transition-state theory on HSE06-D3(BJ)//r2SCAN+rVV10 with a ωB97M-V cluster correction predicts that the reaction SnH4(g) + H* → SnH3* + H2(g) (exchange with a surface group; the two bonds swap partners) at a surface Si atom that is rebonded to a step on Si(001)-(2×1)-H surface with SB steps (rebonded) (lateral cell area of 4.73 nm²) (remark: not checked against measurements; a lower path may exist) has a log10 of the rate in s⁻¹ per unoccupied site for gas-phase reactant at 1 Torr crossing the barrier at 400 °C of -13.7, a log10 of the rate in s⁻¹ per unoccupied site for gas-phase reactant at 1 Torr crossing the barrier at 600 °C of -9.7, a log10 of the rate in s⁻¹ per unoccupied site for gas-phase reactant at 1 Torr crossing the barrier at 800 °C of -7.1, a log10 of the rate in s⁻¹ per unoccupied site for gas-phase reactant at 1 Torr crossing the barrier at 1000 °C of -5.3, a lg(k/s⁻¹), adsorbed state → TS, at 400 °C of -6.6 and a lg(k/s⁻¹), adsorbed state → TS, at 600 °C of -2.2.